{"compound": "In2Ga2BAs5", "space_group": "Cm, No. 8", "system": "neutral native In interstitial (In(i)), 50 atoms per supercell, pure elements as reference", "method": "GGA-PBEsol", "ΔE_f [eV]": 1.48}
{"compound": "In4Al4P5Sb3", "space_group": "Pm", "system": "neutral Sb-on-P antisite (site 5 of 5), 64-atom cell, from the pure elements", "method": "HSE", "remark": "doubtful: it includes the strain energy of another functional's geometry", "ΔE_f [eV]": 0.67}
{"compound": "SrCa3Zn2", "space_group": "P4mm", "system": "neutral Sr vacancy, 24-atom cell, from the pure elements", "method": "HSE", "remark": "doubtful: it includes the strain energy of another functional's geometry", "ΔE_f [eV]": 1.44}
{"compound": "InGaAl2N4", "space_group": "I-42m", "system": "neutral Ga vacancy, 32-atom cell, from the pure elements", "method": "r2SCAN+rVV10", "remark": "doubtful: it includes the strain energy of another functional's geometry", "ΔE_f [eV]": 7.35}